Simulation summary

KFeCl3 [Pnma] was studied in r2SCAN+U shifted to the HSE06 gap, where its zero-frequency electronic refractive index equals 1.76, its high-frequency dielectric constant ε_∞ equals 3.10, its refractive index at a wavelength of 589 nm equals 1.79, its long-wavelength birefringence equals 0.018, its birefringence at a wavelength of 589 nm equals 0.020 and its Abbe's number equals 35.
Ba2Pd6CuSi [C2/m] was studied in r²SCAN, where its enthalpy of formation equals -0.5 eV/atom.
Sr₂AgAu₆Zn [C2/m, no. 12] was studied in r²SCAN, where its intraband plasma frequency equals 4.15 eV, its rms electron group velocity at E_F equals 6.69 ×10⁵ m/s, its ρ_0λ product equals 19.8 ×10⁻¹⁶ Ω m², its smallest principal plasma frequency equals 3.42 eV, its largest principal value of ω_p equals 4.92 eV and its ρλ along the most favorable axis equals 14.4 ×10⁻¹⁶ Ω m².
Y₆C₂O₃N [C2/m, no. 12] was studied in r²SCAN (remark: metallic, and in good metals electrons carry most of the heat), where its bulk/shear modulus ratio equals 1.40, its longitudinal speed of sound equals 7.09 km s⁻¹, its shear-wave speed c_s equals 4.29 km s⁻¹, its mean sound velocity v_m equals 4.74 km s⁻¹, its Debye characteristic temperature equals 573 K and its κ_L,min equals 1.4 W/m-K.
LaNiRhIn2 [P4/nmm] was studied in r²SCAN, where its V_zz at the La nucleus equals -2.16 ×10²¹ V/m², its electric field gradient asymmetry η at the lanthanum nucleus equals 0.00, its La quadrupolar coupling constant C_Q (absolute value) equals 10.8 MHz, its maximum lanthanum nuclear quadrupole resonance (NQR) frequency equals 2.31 MHz, its V_zz at the Ni nucleus equals -0.86 ×10²¹ V/m² and its electric field gradient asymmetry η at the nickel nucleus equals 0.00.
Within r²SCAN, CdAs₂O₆ [P3̄1m, no. 162] is found to have a G of 69.5 GPa, a tensile modulus of 181 GPa, a Poisson's ratio (μ) of 0.30, a mass per unit volume of 5.97 g/cc, a bulk modulus of elasticity of 140 GPa and a universal elastic anisotropy (A_U) of 1.2.
LaCu₃Se₃ [P3̄1m, no. 162] was studied in r²SCAN, where its theoretical E_g equals 1.3 eV.
Ti₆PtAl₂ [P6̄2m, no. 189] was studied in r²SCAN, where its shortest Ti–Pt bond length equals 2.57 Å and its shortest Ti–Al bond length equals 2.76 Å.